Task: estimate the r2SCAN+DMFT at 600 K with a fixed double counting, paramagnetic result for L21 Co2TaAl (double counting: fixed, bands: r2scan, kelvin: 600).
Answer: paramagnet's gap by DMFT 0.0 eV, paramagnet's largest lasting local moment along one axis by DMFT 0.40 μB and largest instantaneous local moment along one axis by DMFT 1.40 μB

Task: estimate the r2SCAN+rVV10 result for CrMo5Te6 (Pm).
Answer: largest atomic moment 2.60 μB, magnetisation 0.00 T and lead of parallel spins over the best other order -106.7 meV per magnetic atom